Computed values

1. rock-salt HgSe (Fm-3m), started as I4/mmm: RPA@r²SCAN energy relative to the rocksalt structure -0.30 meV/atom